We ran vdW-DF on Be (P63/mmc) and found that its density of states within about 0.2 eV of the Fermi level is 0.053 states/eV per atom. We ran r²SCAN+SOC on InGaNSb (Pmc21) (+2% uniaxial strain along [001]) and found that its density of states within about 0.2 eV of the Fermi level is 0.097 states/eV per atom and its uniaxial stress, positive in tension is 2.620 GPa. We ran DFT-PBE on Sr2LuIn (Fm-3m) (on the lattice of Sr2LaIn) and found that its density of states within about 0.2 eV of the Fermi level is 0.570 states/eV per atom and its mean Fermi velocity is 3.638 10⁵ m/s. When a freestanding sheet of NbWSe4 (+0.5% biaxial strain in its plane) is calculated with GFN1-xTB (tight binding), the density of states within about 0.2 eV of the Fermi level is 0.688 states/eV per atom, the energy relative to the unstrained cell is 0.475 meV/atom and the mean in-plane stress, positive in tension is 0.412 N/m. We ran rev-vdW-DF2 on MoP (P63/mmc) and found that its density of states within about 0.2 eV of the Fermi level is 0.428 states/eV per atom and its mean Fermi velocity is 5.990 10⁵ m/s. We ran DFT-r2SCAN on Hf5Al2C3 (R-3m) (at 8 GPa) and found that its density of states within about 0.2 eV of the Fermi level is 0.256 states/eV per atom. When Ru2PtNi (P2/m) is calculated with DFT-PBE, the density of states within about 0.2 eV of the Fermi level is 1.541 states/eV per atom and the mean Fermi velocity is 3.012 10⁵ m/s. When half-Heusler NdPdBi is calculated with DFT-PBE (remark: not the ground state), the density of states within about 0.2 eV of the Fermi level is 2.119 states/eV per atom, the mean Fermi velocity is 0.856 10⁵ m/s, the spin polarisation near the Fermi level is 88.33 % and the largest spin moment on one atom is 3.059 μB.